Computed values

| formula | symmetry | case | theory | remark | result |
|---|---|---|---|---|---|
| bare W(110) surface | - | reaction Mo(C6H6)2 → C12H11Mo* + H* (by C-H scission) at a full inhibitor layer of aniline (bound by aniline → C6H6N* + ½ H2; 2.0 per nm²), less one molecule per cell,, 1.48 nm² periodic slab, gas held at 10 Pa | transition-state theory on rev-vdW-DF2//r2SCAN+rVV10 | not checked against measurements; a structure isn't fully relaxed; an unconfirmed saddle; with estimated vibrations | log10 of the net rate per site in s⁻¹, ignoring competing reactions (150 °C) 4.2; log10 of the net rate per site in s⁻¹, ignoring competing reactions (250 °C) 4.2; log10 of the net rate per site in s⁻¹, ignoring competing reactions (350 °C) 4.1 |
| Mn_Ni at the (011) twin boundary of MnP-type NiSi | - | solute coverage of one atom per 0.66 nm² | r2SCAN meta-GGA | not checked against measurements | segregation energy from a substitutional site in bulk NiSi (negative if bound) (most stable site) -0.08 eV |
| rutile TiO2 with 2 Al for Ti and 1 O vacancy in 8 formula units | - | lowest arrangement found, (101) film at +1% biaxial strain, space group P1, the ideal rutile cell's axes, single domain at 0 K and fixed strain | DFT-LDA | the same calculation in r2SCAN+rVV10 missed its lab check; undoped rutile TiO2 comes out much too soft | mean static permittivity 44.0; static permittivity normal to the film 60.1; static permittivity along a 29.6; static permittivity along b 30.1; static permittivity along c 72.5 |
| clean Si(001)-2×1, strained by +3.0% in its plane | - | reaction SiH2Cl2(g) → SiH2Cl* + Cl* (dissociative adsorption; the two halves go to facing atoms of two dimer rows) at whichever two nearby dimer atoms give the lowest path (bare Si and bare Si), 2.51 nm² cell | HSE06-D3(BJ)//r2SCAN+rVV10 | not checked against measurements; a bare dimer is flat rather than buckled in some state; its electronic state is in doubt; on this stretched face a flat dimer may be lower | reaction energy (from the separated reactants to the product) -2.34 eV |
| substitutional tungsten (W_In) with additional hydrogen near the a-HfO2/a-In3GaZn2O8 heterointerface | - | within non-crystalline In3GaZn2O8, 3.0 Å from interface no. 1 | r2SCAN meta-GGA | one site in one model; the passivant doesn't stay bonded at the defect; not checked against measurements | binding energy (positive if bound) relative to interstitial H 6.3 Å into the amorphous In3GaZn2O8 (Fermi level at the VBM of amorphous In3GaZn2O8) -0.20 eV; binding energy (positive if bound) relative to interstitial H 6.3 Å into the amorphous In3GaZn2O8 (Fermi level at mid-gap of amorphous In3GaZn2O8) -0.20 eV; binding energy (positive if bound) relative to interstitial H 6.3 Å into the amorphous In3GaZn2O8 (Fermi level at the CBM of amorphous In3GaZn2O8) -0.20 eV |
| NO adsorbed on Mo/N-terminated β-Mo2N(001) | - | - | detailed balance with unit sticking on rev-vdW-DF2 | this method missed its lab check on binding energies | log10 of the desorption rate constant in s⁻¹ (200 °C) -22.3; log10 of the desorption rate constant in s⁻¹ (300 °C) -15.4; log10 of the desorption rate constant in s⁻¹ (400 °C) -10.6 |
| gas-phase dissociation WO2(OMe)2 → WO(OMe)2 + O | - | - | ωB97M-V//ωB97X-D3(BJ) | not checked against measurements | bond dissociation energy at 0 K 6.76 eV |
| In-Ga-Zn oxide (amorphous, 1:1:2 metal atomic ratio) | - | Zn atom (bonded to 5 O at 1.92 to 2.23 Å), melt-quench model no. 2, without defects | LAK on r2SCAN geometries | such values missed their lab check; a learned potential made the glass | quadrupole coupling C_Q of ⁶⁷Zn -18.3 MHz |
| amorphous In-Ga oxide (In:Ga = 3:1) | - | In atom (neighbours O at 2.05, 2.11, 2.12, 2.20, 2.23 and 2.27 Å; nearest metal Ga at 2.85 Å; 2.73 Å from the defect) at interstitial H (charge +1; as a hydroxyl; nearest metals In at 2.5 Å, In at 2.7 Å, In at 2.7 Å, In at 2.9 Å and In at 3.0 Å) | HSE06 ΔSCF on r2SCAN geometries | not checked against measurements; a learned potential made the glass; includes a lasting rearrangement of the glass; without the cell's charged background, about 0.2 eV higher per unit of positive charge | core-level In 3d binding-energy shift (relative to its element's mean in the defect-free film) -0.46 eV |
| HfO2 (hafnia) | - | lattice O atom given an initial recoil energy, monoclinic baddeleyite, a < b < c, β = 99°, PKA coordinated by 4 Hf, 192-atom supercell at 0 K, recoil direction about 3° from [001] and 50° from the direction to a bonded neighbor, impact parameter 0.2 Å to the O atom 2.6 Å ahead, single trajectory at a PKA energy of 20.6 eV | HSE06 on r2SCAN geometries | not checked against measurements; may be off, as a trajectory didn't conserve energy well | potential energy over the perfect crystal's (at the trajectory's highest frame) 16.27 eV |
| α-quartz SiO2 | P3221 | C on O's site next to interstitial F, charge 0, spin 1/2, about C1 symmetry, nucleus: Si with 3 O at 1.61 Å and 1 C at 1.82 Å, 1.82 Å from the atom with the most spin, mean of 2 alike | DD-PBE0 on HSE06 geometries | the isotropic part lacks core polarization | isotropic ²⁹Si hyperfine coupling a 54.1 MHz; axial ²⁹Si hyperfine coupling b (A∥ = a + 2b) -2.09 MHz |
| InGaZnO4 (IGZO) | P2/m | indium–oxygen divacancy (V(In)–V(O)), in the cation-ordered cell, at the In site with 6 O nearest neighbours (average bond 2.19 Å) and the O site with 3 In and 1 Zn nearest neighbours (average bond 2.12 Å), spin moment 2 μB for charge +1 and 1 μB for charge 0 | HSE06 hybrid DFT | one charge is never the lowest (negative U); the carrier changes its orbital on the way; such barriers missed their lab check, and real ones can be far lower | classical capture barrier from the configuration-coordinate curves (hole capture at charge 0) 0.12 eV |
| hydrogen-passivated (2×1) reconstruction of the silicon (001) surface, outside the reaction site | - | reaction BH2* + H* → BH* + H2(g) (elimination from an adsorbed fragment; the group's H leaves with the other site's H) at neighbouring atoms of two dimers in one row (Ge-BH2 and Ge-H), periodic surface cell, 2.36 nm² | r2SCAN+rVV10 | other bonds change too; the path's product lies well above the lowest; the surface rearranged as it relaxed | zero-point correction to the reaction energy (to the separated products) -0.19 eV |
| gas-phase reaction InMe2(dmp) + NH3 → InMe(NH2)(dmp) + CH4 | - | dmp: 3-dimethylaminopropyl | PBE0-D3(BJ) | not checked against measurements | reaction enthalpy at 298 K -37.8 kJ/mol; reaction entropy at 298 K and 1 bar -12 J/(mol K) |
| the reaction RuO(MeCp)* → RuO* + (MeCp)* on Ru(0001) | - | - | rev-vdW-DF2 | this method missed its lab check; DFT didn't follow the whole path | activation barrier from the adsorbed reactant 1.13 eV |
| CH3N* dissociation to CH2N* + H* on the TiN(100) surface exposing both N and Ti | - | - | optB88-vdW//rev-vdW-DF2 | not checked against measurements | reaction energy (each species adsorbed separately) 0.72 eV |